Simulation summary

hydroxylated (101) face of α-cristobalite (SiO₂) bearing 4.9 Q³ silanols per nm², etch step (*O)3SiH + HF(g) + H2O(g) → (*O)2SiHF + *OH + H2O(g) (HF breaking the Si-O back bond, with H2O as the proton's relay), lateral cell size: 1.63 nm²; r2SCAN+rVV10 (remark: not checked against measurements; a better way to the gas may need less); energy required to desorb the volatile reaction product 0.52 eV
Cl-covered Si(001)-2×1 with rebonded SB steps, reaction PH3(g) + Cl* → PH2* + HCl(g) (exchange with a surface group; the two bonds swap partners) at a surface Si atom that is rebonded to a step, 4.73 nm² simulation cell; ωB97M-V//r2SCAN+rVV10 with a CCSD(T) cluster correction (remark: not checked against measurements; includes a rearrangement after desorption); E_des (product) -0.12 eV
Nb(110) with 3.3 Cl per nm² on its terrace, etch step *NbOCl2 + *Cl → NbOCl3(g) (the Nb is an adatom, and takes Cl from the terrace), 1.23 nm² cell; RPBE//r2SCAN+rVV10 (remark: not checked against measurements); reaction energy of the product desorption step 2.18 eV; ΔE_des of the volatile product from its most stable adsorbed configuration located 2.54 eV
bare m-ZrO₂(1̄11) surface, etch step *OH + *OH → *O + H2O(g) (H2O forming from OH and a neighbouring OH; once the site has reacted with 2 HBr), in-plane supercell area: 1.33 nm2; HSE06-D3(BJ)//r2SCAN+rVV10 (remark: not checked against measurements; a better way to the gas may need less); reaction energy of the product desorption step 1.69 eV